Simulation summary

Formula; Space group; System; Method; Unit-cell parameter a [Å]; Average distance from the dopant site to its 12 nearest neighbors [Å]; Relative change in volume per atom [%]
VPt3; Pm-3m; Ta substituting for Pt, 1 in 24; DFT (r2SCAN); 3.910; 2.764; 0.902